Crystal  Symmetry  Case  Functional  Remark  Result
ZrO2  P42/nmc, #137  C replacing O (C_O), in the growth that favours it most, with chemical potentials relative to the elements of 0 eV for C and -4.58 eV for O  r²SCAN with HSE06 band edges  not checked against measurements  formation energy at the VBM for charge state +5 -12.28 eV; formation energy at the VBM for charge state +4 -9.50 eV; formation energy at the VBM for charge state +3 -6.15 eV; formation energy at the VBM for charge state +2 -2.63 eV; formation energy at the VBM for charge state +1 0.19 eV; formation energy at the VBM for charge state 0 3.60 eV
EI fragmentation MoF5(SH) + e⁻ → [SH]⁺ + MoF5 + 2e⁻ (gas phase)  -  -  ωB97M-V//ωB97X-D3(BJ)  not checked against measurements  thermochemical reaction threshold ΔE(0 K) 11.41 eV
neutral Rb atom interacting with a neutral Re atom in vacuum  -  lowest electronic state found, the interaction energy over the bare nuclei's repulsion  scalar-relativistic r²SCAN  not checked against measurements; lacks spin-orbit coupling, which matters here  screening function at an interatomic distance of 1.1 Å 0.00400; screening function at an interatomic distance of 1.2 Å 0.00282; screening function at an interatomic distance of 1.3 Å 0.00201; screening function at an interatomic distance of 1.4 Å 0.00144; screening function at an interatomic distance of 1.5 Å 0.00102; screening function at an interatomic distance of 1.6 Å 0.000720
dissociation of Mo(HF)NF* into MoNF* and HF* on Mo/N-terminated β-Mo2N(001)  -  -  RPBE//rev-vdW-DF2  this method puts whole depositions too far uphill  reaction energy relative to isolated adsorbed species, without coadsorbate interactions -0.39 eV
CuAl2  I4/mcm  Al migration by the vacancy mechanism, self-diffusion, rich limits set by the pure elements or spontaneous vacancies, ignoring other compounds  optB86b-vdW on r²SCAN geometries  the same calculation in r2SCAN missed its lab check; diffusion in real samples may be far faster  E_a for diffusion, equilibrium c_v, Cu-rich 1.66 eV; E_a for diffusion, equilibrium c_v, Al-rich 1.90 eV
regular Si-Si bond with added 2 F near the interface of nitrided SiO2 on Si(001)  -  1.2 Å into the Si from interface 1  HSE06  one site in one model; not checked against measurements  binding energy against dissociation into 2 free F atoms (positive = bound), with charge 0 conserved 9.17 eV; binding energy (positive if bound) relative to 2 free F atoms (Fermi level at the VBM of Si) 9.17 eV; binding energy (positive if bound) relative to 2 free F atoms (Fermi level at mid-gap of Si) 9.17 eV; binding energy (positive if bound) relative to 2 free F atoms (Fermi level at the CBM of Si) 9.17 eV
thermal ALD process for CoAl with CoCl2 as the first precursor and Al(C2H5)3 as the second reactant on Al- and Co-co-terminated CoAl(110)  -  doses: 10 Pa for 2 s then 100 Pa for 10 s, with 5 s purges  a mean-field microkinetic model on rev-vdW-DF2 (worse than guessing on published processes)  this model missed its lab check; growth from the precursor alone may be false; by-products leave only because the model's crowding weakens their binding; unlimited, CVD-like growth from an endless supply of gas, with solid CoCl2 favoured; the amount may depend on the film's assumed reach; growth may be false, as a reactant would probably just condense  net Al growth per cycle at 200 °C 39 atoms/nm²; net Co growth per cycle at 200 °C 39 atoms/nm²
aqueous-phase Si–O bond scission by H3PO4 + H3O⁺ in the SiO2 model cluster Si(OSiH3)2(OH)-OSiH3  -  3 further explicit waters, etchant at 1 mol/L, its parts already together, associative path  LC-ωPBE-D3(BJ)/SMD//B3LYP-D4  this method missed its lab check; in ωB97M-V/SMD it lies below a neighboring minimum, so is no barrier from that side  ΔG(separated reactants → Si-O cleavage TS3) at 25 °C 57.8 kJ mol⁻¹
tetragonal HfO2 (P42/nmc)  -  clamped to the polar phase's (011) plane at +2% biaxial strain, in its own lowest orientation  r²SCAN+rVV10  this method missed its lab check; the tetragonal cell is distorted, and is tetragonal only on average  film energy relative to the polar orthorhombic phase (Pca2_1) film 72.8 meV per formula unit
TS2 structure on the Al–O cleavage pathway of Al(OH)F(H2O)-OAl(OH)2(H2O) (a molecular model of Al2O3) reacting with HCl in water  -  3 further explicit waters, etchant at 1 mol/L, its parts already together, a path on which the metal first binds the new group; at this point: Al-O breaks  B3LYP-D4/C-PCM  -  Al–O distance to the leaving group 3.215 Å; magnitude of the imaginary wavenumber 43 cm⁻¹
capacitor stack at 0 V (film: wurtzite Al0.75Sc0.25N (0001), both electrodes: B-terminated TiB2 (0001))  -  8 cation planes thick, ordered alloy with zigzag chains of the rarer cation, AlB2-type TiB2 strained to fit the film, abrupt single-domain model, at the interface that the polarization points away from  r²SCAN+rVV10  not checked against measurements; the electrode is strained by up to 6.8%  areal density of Sc(film)–Ti(electrode) contacts 2.8 per nm²; closest Sc(film)···Ti(electrode) contact 3.46 Å; mean separation of film Sc and electrode Ti atoms in contact across the interface 3.46 Å
gaseous Si(SiMe3)Cl3⁻  -  doublet, anion of: trichloro(trimethylsilyl)silane  ωB97X-D3(BJ)  -  Si–Si distance 2.330 Å; minimum Si–Cl distance between central atom and ligand 2.128 Å; longest centre–ligand distance r_max(Si–Cl) 2.290 Å; smallest Cl-Si-Cl angle (at the central atom) 98 degrees; largest Cl-Si-Cl angle (at the central atom) 159 degrees; smallest Cl-Si-Si angle (at the central atom) 95 degrees
IrAl  Pm-3m  free-standing 0.96 nm diameter [111] nanowire, 28 atoms per repeat, as Al14Ir14  RPBE on rescaled r²SCAN geometries  this method missed its lab check on elements' work functions  electron work function 4.73 eV
methylated amorphous SiO2 with 2.8 Si-CH3/nm² and 1.4 OH/nm² (model of SiOCH)  -  reaction O-H* + TiBr4 → O-TiBr3* + HBr, 1.45 nm² cell  optB88-vdW//r²SCAN+rVV10  r2SCAN+rVV10 missed its lab check on barriers; one patch of a glass that a learned potential made; the slab may have a lower form  activation barrier from the adsorbed state 0.49 eV; saddle-point energy relative to the isolated reactants -0.16 eV
gaseous Ru(EtCp)(dmpd)  -  name: (2,4-dimethylpentadienyl)(ethylcyclopentadienyl)ruthenium (DER)  ωB97M-V//ωB97X-D3(BJ)  not checked against measurements; the ion is at best metastable  adiabatic electron affinity including structural rearrangement of the anion -0.53 eV; VDE of the rearranged anion 1.10 eV
dissociative electron attachment to gas-phase TiCl2(NH2) yielding Cl⁻ and TiCl(NH2)  -  -  r²SCAN-D4//ωB97X-D3(BJ)  not checked against measurements  thermochemical reaction threshold ΔE(0 K) 1.40 eV